Calculated properties

PET-OMat-S (machine-learned potential) run on GeSSe in #164, neutral sulfur-on-germanium antisite defect (S_Ge) (next to 6 Se), pure-element reservoirs, 54-atom supercell (remark: doubtful: it includes the strain energy of another functional's geometry) finished: energy of formation = 1.3 eV
MACE-MPA-0+D3(BJ) (machine-learned potential) run on ZnHfO3 in #161 finished: mean atomic volume = 12 Å^3/atom
DFT-PBEsol run on cubic NbC, silicon dopant on a carbon site (Si_C), 25% Si doping finished: unit cell dimension a = 4.626 Å, average distance from the dopant site to its 6 nearest neighbors = 2.313 Å, volume change per atom = 12.57 %
DFT-PBEsol run on (11-20)-oriented Mn2BiAs surface in #187, 7.6-Å-thick slab finished: surface energy per unit area = 1.0 J m-2
PET-OMAD-S (machine-learned potential) run on 6H-ZnS, arsenic dopant on a sulfur site (As_S) (site 2 of 3), 1 of 18 replaced finished: substitution energy = 2.5 eV
DFT-PBE run on PdNiGeSi in P21/m, (010) surface, 3.4 Å film finished: density of states within about 0.2 eV of the Fermi energy = 0.474 states/eV per atom
LAK run on InAlN2 in #156, neutral indium-on-aluminum antisite defect (In_Al), simulation box of 36 atoms finished: calculated maximum gap around the Fermi energy = 1.632 eV, calculated E_LUMO − E_HOMO = 1.632 eV; vs experiment: Al0.5In0.5N (alloy, wurtzite, P63mc): optical gap = 2.56 eV (film, sputtered on sapphire, degenerate n-type 10^20-10^21 cm-3, Burstein-Moss shifted)
DFT (LDA) run on SnGeBr2I2 in #10, bismuth dopant on a tin site (Bi_Sn), 1 of 4 replaced finished: calculated maximum gap around the Fermi energy = 1.265 eV, calculated E_LUMO − E_HOMO = 0.000 eV
DFT-PBEsol run on Hf2Zr2NbN5 in #160, phosphorus dopant on a nitrogen site (P_N) (next to 3 Hf and 3 Nb), 1 of 20 replaced (remark: doubtful: it includes the strain energy of another functional's geometry) finished: substitution energy = 3.0 eV
DFT (r2SCAN) run on (100)-oriented trirutile MgBi2O6 surface, 4.9-Å-thick slab finished: ionization energy = 8.1 eV
revPBE+D3(BJ) run on (11-20)-oriented Mg3STe2 surface in #164, 10.0-Å-thick slab (remark: doubtful: it includes the strain energy of another functional's geometry) finished: surface energy per unit area = 1.0 J m-2
DFT-PBEsol run on Cs4PCl in Pmc21 finished: calculated E_LUMO − E_HOMO = 0.000 eV
HSE06@PBE run on CsInO2 in P63/mmc finished: calculated E_g = 3.6 eV
DFT-PBEsol run on nisbite (NiSb2), neutral antimony interstitial (Sb_i), simulation box of 24 atoms finished: density of states within about 0.4 eV of the Fermi energy = 0.452 states/eV per atom
HSE06@PBE run on GaAl2P2As in #44, neutral oxygen interstitial (O_i), simulation box of 30 atoms finished: calculated maximum gap around the Fermi energy = 2.228 eV, calculated E_LUMO − E_HOMO = 2.228 eV
DFT (r2SCAN) run on alpha-NaFeO2 in R-3m, (11-20) surface, 6.1 Å film (remark: not the ground state) finished: net magnetic moment μ = 0.8 μB per atom
SevenNet-0 (machine-learned potential) run on (100)-oriented TiGeSb surface in #129, 3.7-Å-thick slab finished: surface energy per unit area = 0.8 J m-2
DFT (r2SCAN) run on GaAlAs2 in #10, silicon dopant on an arsenic site (Si_As) (next to 1 Al, 1 As and 2 Ga), 1 of 16 replaced finished: unit cell dimension a = 6.953 Å, unit-cell parameter b = 4.022 Å, c lattice constant = 7.090 Å, average distance from the dopant site to its 4 nearest neighbors = 2.412 Å, volume change per atom = -0.344 %
DFT-PBE run on Si6C3Sn2Ge in #8 finished: mean atomic volume = 18 Å^3/atom
DFT-PBEsol run on Li2CdCl4 in #227 finished: ε_s = 8
PET-MAD-S 1.6 (machine-learned potential) run on (100)-oriented WMoN2 surface in #58, 9.8-Å-thick slab finished: surface energy per unit area = 2.0 J m-2
WC run on Sn3SiO8 in #71, neutral tin vacancy (V_Sn) (site 2 of 2), simulation box of 36 atoms finished: calculated maximum gap around the Fermi energy = 0.629 eV, calculated E_LUMO − E_HOMO = 0.000 eV
DFT-PBEsol run on SnO2, (001) film, about 8 Å thick finished: ionization energy = 7.3 eV
PET-MAD-S 1.6+D3(BJ) (machine-learned potential) run on alpha-CsHF2 in I4/mcm finished: E_form = -2.5 eV/atom; vs experiment: formation enthalpy = -923.8 kJ/mol (single crystal, 298 K)
DFT-PBE run on Si4GeC3 in #156 (remark: doubtful: it includes the strain energy of another functional's geometry) finished: E_form = 0.1 eV/atom
DFT-PBEsol run on Ni2GeSi in Pmm2 finished: transverse acoustic velocity v_T in polycrystalline form = 2.444 km/s, θ_D from the mean sound velocity = 358.1 K
DFT-PBE run on (100)-oriented PtNi2 surface in #71, 6.7-Å-thick slab finished: average nearest-neighbour interatomic distance = 2.492 Å, vertical distance between the film's topmost and bottommost nuclei = 5.201 Å, minimum nearest-neighbour distance = 2.461 Å
DFT (r2SCAN) run on (001)-oriented HfTe2 surface in #227, 8.4-Å-thick slab finished: surface energy per unit area = 0.4 J m-2
DFT (r2SCAN) run on (010)-oriented Nb6AsP5 surface in #44, 15.1-Å-thick slab (remark: doubtful: it includes the strain energy of another functional's geometry) finished: surface energy per unit area = 2.9 J m-2
DFT-PBE run on Mg2SO in P4/mmm, (110) surface, 19.4 Å film finished: surface energy per unit area = -0.2 J m-2
r2SCAN0 run on Zr2TiSnS8 in #12, neutral sulfur vacancy (V_S) (next to 1 Sn and 2 Zr), simulation box of 24 atoms finished: calculated maximum gap around the Fermi energy = 1.985 eV, calculated E_LUMO − E_HOMO = 1.985 eV
DFT (LDA) run on WMoSTe3 in #164, antimony dopant on a tellurium site (Sb_Te) (site 1 of 3), 1 of 18 replaced (remark: doubtful: it includes the strain energy of another functional's geometry) finished: substitution energy = 1.0 eV